First-principles data

Al₂Pd₅Pu in No. 139
functional: r2SCAN meta-GGA
plasma energy ħω_p: 3.53 eV
RMS Fermi velocity: 5.42 ×10⁵ m/s
λ × ρ_0: 22.7 ×10⁻¹⁶ Ω m²
lowest free-carrier plasma energy: 2.64 eV
Drude plasma energy (maximum over directions): 3.89 eV
electrical resistivity times electron mean free path (ρ·λ) for transport along the best axis: 18.3 ×10⁻¹⁶ Ω m²

Bi₂BaRb₂O₇ in No. 139
functional: r2SCAN meta-GGA
plasma energy ħω_p: 0.81 eV
RMS Fermi velocity: 1.43 ×10⁵ m/s
λ × ρ_0: 173 ×10⁻¹⁶ Ω m²
lowest free-carrier plasma energy: 0.15 eV
Drude plasma energy (maximum over directions): 0.99 eV
electrical resistivity times electron mean free path (ρ·λ) for transport along the best axis: 120 ×10⁻¹⁶ Ω m²

Sc5Pt6Sn in Immm
functional: r2SCAN meta-GGA
plasma energy ħω_p: 4.39 eV
RMS Fermi velocity: 5.24 ×10⁵ m/s
λ × ρ_0: 14.1 ×10⁻¹⁶ Ω m²
lowest free-carrier plasma energy: 3.60 eV
Drude plasma energy (maximum over directions): 5.58 eV
electrical resistivity times electron mean free path (ρ·λ) for transport along the best axis: 9.58 ×10⁻¹⁶ Ω m²

Ga₆AgCa in No. 123
functional: r2SCAN meta-GGA
plasma energy ħω_p: 5.35 eV
RMS Fermi velocity: 8.96 ×10⁵ m/s
λ × ρ_0: 16.5 ×10⁻¹⁶ Ω m²
lowest free-carrier plasma energy: 3.66 eV
Drude plasma energy (maximum over directions): 6.03 eV
electrical resistivity times electron mean free path (ρ·λ) for transport along the best axis: 13.2 ×10⁻¹⁶ Ω m²

PdSc₂Ge in No. 225
functional: r2SCAN meta-GGA
plasma energy ħω_p: 4.20 eV
RMS Fermi velocity: 4.98 ×10⁵ m/s
λ × ρ_0: 14.7 ×10⁻¹⁶ Ω m²

Zn₄Ni₂Sr₃ in No. 12
functional: r2SCAN meta-GGA
plasma energy ħω_p: 3.46 eV
RMS Fermi velocity: 4.44 ×10⁵ m/s
λ × ρ_0: 20.1 ×10⁻¹⁶ Ω m²
lowest free-carrier plasma energy: 2.33 eV
Drude plasma energy (maximum over directions): 4.20 eV
electrical resistivity times electron mean free path (ρ·λ) for transport along the best axis: 14.7 ×10⁻¹⁶ Ω m²

GaIrU in No. 189
functional: r2SCAN meta-GGA
plasma energy ħω_p: 0.92 eV
RMS Fermi velocity: 1.16 ×10⁵ m/s
λ × ρ_0: 77.2 ×10⁻¹⁶ Ω m²
lowest free-carrier plasma energy: 0.88 eV
Drude plasma energy (maximum over directions): 1.00 eV
electrical resistivity times electron mean free path (ρ·λ) for transport along the best axis: 59.4 ×10⁻¹⁶ Ω m²

U3Fe4Ge4 in Immm
functional: r2SCAN meta-GGA
plasma energy ħω_p: 2.29 eV
RMS Fermi velocity: 2.02 ×10⁵ m/s
λ × ρ_0: 23.1 ×10⁻¹⁶ Ω m²
lowest free-carrier plasma energy: 1.98 eV
Drude plasma energy (maximum over directions): 2.78 eV
electrical resistivity times electron mean free path (ρ·λ) for transport along the best axis: 18.3 ×10⁻¹⁶ Ω m²

TiPt12Ga3 in P4/mmm
functional: r2SCAN meta-GGA
plasma energy ħω_p: 3.43 eV
RMS Fermi velocity: 3.33 ×10⁵ m/s
λ × ρ_0: 14.9 ×10⁻¹⁶ Ω m²
lowest free-carrier plasma energy: 3.28 eV
Drude plasma energy (maximum over directions): 3.51 eV
electrical resistivity times electron mean free path (ρ·λ) for transport along the best axis: 13.9 ×10⁻¹⁶ Ω m²

In₆NiY in No. 123
functional: r2SCAN meta-GGA
plasma energy ħω_p: 4.50 eV
RMS Fermi velocity: 7.23 ×10⁵ m/s
λ × ρ_0: 19.9 ×10⁻¹⁶ Ω m²

Zn₅Mn₄ in No. 139
functional: r2SCAN meta-GGA
plasma energy ħω_p: 4.20 eV
RMS Fermi velocity: 4.91 ×10⁵ m/s
λ × ρ_0: 14.4 ×10⁻¹⁶ Ω m²
lowest free-carrier plasma energy: 3.73 eV
Drude plasma energy (maximum over directions): 5.00 eV
electrical resistivity times electron mean free path (ρ·λ) for transport along the best axis: 10.2 ×10⁻¹⁶ Ω m²

GaRh₆Ni in No. 12
functional: r2SCAN meta-GGA
plasma energy ħω_p: 3.47 eV
RMS Fermi velocity: 2.59 ×10⁵ m/s
λ × ρ_0: 12.5 ×10⁻¹⁶ Ω m²
lowest free-carrier plasma energy: 2.95 eV
Drude plasma energy (maximum over directions): 3.73 eV
electrical resistivity times electron mean free path (ρ·λ) for transport along the best axis: 11.4 ×10⁻¹⁶ Ω m²

Mg5Au6Zn in Immm
functional: r2SCAN meta-GGA
plasma energy ħω_p: 7.81 eV
RMS Fermi velocity: 12.6 ×10⁵ m/s
λ × ρ_0: 10.5 ×10⁻¹⁶ Ω m²
lowest free-carrier plasma energy: 7.36 eV
Drude plasma energy (maximum over directions): 8.24 eV
electrical resistivity times electron mean free path (ρ·λ) for transport along the best axis: 9.56 ×10⁻¹⁶ Ω m²

PbTlCs in No. 8
functional: r2SCAN meta-GGA
plasma energy ħω_p: 2.90 eV
RMS Fermi velocity: 6.16 ×10⁵ m/s
λ × ρ_0: 37.4 ×10⁻¹⁶ Ω m²
lowest free-carrier plasma energy: 0.50 eV
Drude plasma energy (maximum over directions): 4.92 eV
electrical resistivity times electron mean free path (ρ·λ) for transport along the best axis: 13.1 ×10⁻¹⁶ Ω m²

TiSbS₄ in No. 10
functional: r²SCAN+rVV10
plasma energy ħω_p: 2.78 eV
RMS Fermi velocity: 3.92 ×10⁵ m/s
λ × ρ_0: 29.6 ×10⁻¹⁶ Ω m²
lowest free-carrier plasma energy: 0.65 eV
Drude plasma energy (maximum over directions): 4.06 eV
electrical resistivity times electron mean free path (ρ·λ) for transport along the best axis: 16.0 ×10⁻¹⁶ Ω m²

Ca2PdPtGe4 in Amm2
functional: r2SCAN meta-GGA
plasma energy ħω_p: 4.51 eV
RMS Fermi velocity: 7.35 ×10⁵ m/s
λ × ρ_0: 18.5 ×10⁻¹⁶ Ω m²
lowest free-carrier plasma energy: 4.19 eV
Drude plasma energy (maximum over directions): 4.75 eV
electrical resistivity times electron mean free path (ρ·λ) for transport along the best axis: 18.0 ×10⁻¹⁶ Ω m²